First-principles data

According to r2SCAN+rVV10, the band of the antisymmetric Ti-Cl stretch of Cl bonded to Ru and Ti (one mode per cell) at the reacting site after the step TiCl3* → TiCl2* + Cl* (earlier: TiCl4 dissociates at its bond to Cl) on bare Ru(0001) (1.0 nm² cell) (remark: such values missed their lab check in r2SCAN+rVV10; the product may have lower forms) has a harmonic frequency of 384 cm-1.
At the DFT-r2SCAN level, a vacancy of F in CaF2 (space group Fm-3m) (net spin 1 μB at charge 0 and 0 μB at charge -1) (remark: such energies were too low in their lab check) shows an E_abs for electron photoemission to the conduction band from q = -1 (vertical) of 1.73 eV and a vertical emission energy for radiative hole capture at charge state -1 of 6.30 eV.
At the optB88-vdW//rev-vdW-DF2 level, the dissociation of adsorbed SiH₃N(CH₃)₂ into adsorbed SiH₂N(CH₃)₂ and H on the O-covered, Si-terminated Mo₃Si(110) surface (16.3 O nm⁻²) (1.35 nm² cell) (remark: the same calculation in rev-vdW-DF2 missed its lab check on clean surfaces' barriers; the surface itself rearranges; counts from the reactant's rearranged layer; the top may be too high, as its layer is in a higher form than the reactant's; the search may have missed a lower arrangement of the layer; may include a further rebuilding of the surface; any barrier to entering the layer is left out) shows an energy of the activated complex relative to the reactant in the gas phase of -1.29 eV.
At the HSE06-D3(BJ)//r2SCAN+rVV10 level, the reaction Al* + 3 HCl(g) + en(g) → Al vacancy holding 3 H + AlCl3(en)(g) (en = ethylenediamine) at a top Al atom (originally bonded to 3 O) on bare α-Al2O3(0001) (1.37 nm² cell) (remark: not checked against measurements) shows an overall energy of reaction per atom etched of -3.25 eV.
At the DFT-r2SCAN level, Ti-doped α-Ga₂O₃ (space group R-3c), 1.56% Ti on the Ga sublattice, 6.5×10²⁰ cm⁻³ (periodic array of neutral dopants, at the undoped r2SCAN lattice, site symmetry 1) (remark: the same calculation in HSE06 missed its lab check; another form is close in energy, and other methods may prefer it; dopant states pin the Fermi level, so the carrier count is an estimate) shows a change in optical m* on switching on spin-orbit coupling for the pristine host in the rigid-band approximation (RBA) at the same n-type carrier density of 0.0 %.
At the PBEsol ΔSCF on r2SCAN+rVV10 geometries level, a C atom (bonded to H and 2 C) of intact adsorbed 2,2,6,6-tetramethyl-3,5-heptanedione (enol) on hydroxylated monoclinic HfO2(-111), with 2.3 terminal OH and 2.3 bridging OH per nm² (coverage 0.57 per nm²) (remark: its lab check passed, but had no case like this; at best metastable, as a reacted form is lower) shows an E_B(C 1s) (adsorbate-free surface E_vac = 0, calibrated to one experimental line) of 289.98 eV.
At the r2SCAN-D4/SMD//B3LYP-D4 level, the aqueous-phase attack of H2O on the oxide of SiGe (modeled by the Ge(OH)₃-OSiH₃ cluster) with rupture of the Ge–O bond (1 further explicit water, in pure water, associative path) (remark: this method missed its lab check; in ωB97M-V/SMD it lies below a neighboring minimum, so is no barrier from that side) shows a ΔG_TS1 relative to the sum of the isolated reactants (Ge–O bond making, T = 25 °C) of 27.1 kJ/mol.
According to ωB97M-V//ωB97X-D3(BJ), the gas-phase protolysis Ir(EtCp)(CO)2 + HCl → IrCl(CO)2 + EtCpH (EtCpH: 1-ethylcyclopentadiene) has a κ_Eckart (highest TS, 100 °C) of 1.9, a κ_Eckart (highest TS, 200 °C) of 1.5, a κ_Eckart (highest TS, 300 °C) of 1.3 and a κ_Eckart (highest TS, 400 °C) of 1.2.